According to WC, GeBiSbTe4 (I-4m2) (remark: doubtful: it includes the strain energy of another functional's geometry) has a ΔEf of -0.03 eV/atom. At the r2SCAN level, NiClI (R3m) (remark: doubtful: it includes the strain energy of another functional's geometry) shows a ΔEf of -0.70 eV/atom.